Calculated properties

Q: What does HSE06 give for Sc₄Se₅S (space group Pm, #6)?
A: The V/N is 24.3 Å³ per atom.

Q: What does PBEsol give for Ta₂GeC (space group R3m, #160)?
A: The V/N is 13.9 Å³ per atom.

Task: estimate the rVV10 result for Bi₃SbO₄F₄ (space group Cm, #8).
Answer: mass density 8.098 g/cc, average nearest-neighbor distance 2.295 angstrom, lattice parameter a 7.690 angstrom, b lattice parameter 7.581 angstrom, cell length c 7.308 angstrom and β (conventional cell) 121.2 deg

Q: What does BEEF-vdW give for Ca₃Sr₂BaAs₆ (space group R32, #155)?
A: The ΔHf is -1.10 eV per atom.

Task: estimate the HSE06 result for AgZnSc₄Mg₄ (space group Cmmm, #65) (remark: without LO-TO splitting).
Answer: highest Γ-point phonon frequency 258 cm-1

Q: What does PBEsol give for PbNi2Sn2O7 (space group I4/mmm) (on the lattice of BaNi2Sn2O7) (remark: without LO-TO splitting)?
A: The highest Γ-point phonon frequency is 746 cm-1.

Task: estimate the PBEsol result for RuSc₂PbO₆ (space group R3, #146) ((0001) plane strained biaxially by +1%).
Answer: V/N 12.6 Å³ per atom

Q: What does r2SCAN50 give for InYSe₂ (space group R-3m, #166)?
A: The V/N is 28.7 Å³ per atom.

Task: estimate the vdW-DF result for MoNbSe₂Te₂ (space group P3m1, #156).
Answer: magnetic moment 0.00 μ_B/atom

In experiments on Ga2O3 (C2/m), a = 4.982, c = 13.433 Å (298 K, on the paper's own axes). In experiments on unstrained Ga2O3 (β, C2/m), the density is 5.88 g/cm³ (X-ray density).
Q: What does r2SCAN give for β-Ga₂O₃ (space group C2/m, #12) ((010) plane strained biaxially by -1.5%)?
A: The lattice parameter a is 12.10 angstrom, the b lattice parameter is 3.078 angstrom, the cell length c is 5.740 angstrom, the mass density is 5.998 g/cc, the average nearest-neighbor distance is 1.854 angstrom and the shortest O–neighbor distance in the first coordination shell is 1.826 angstrom.

Q: What does PET-OMat-S (machine-learned potential) give for In₃BNSb₃ (space group R3m, #160)?
A: The elastic constant C44 is 17.30 GPa, the ν_VRH is 0.353, the calculated Vickers hardness (empirical relation) is 2.129 GPa, the polycrystalline longitudinal elastic wave velocity vl is 3.223 km/s, the vt (polycrystal) is 1.537 km/s and the ΘD (elastic) is 174.7 K.

Q: What does PBEsol give for CuMoHf₂ (space group P4/mmm, #123)?
A: The ΘD (elastic) is 276.6 K.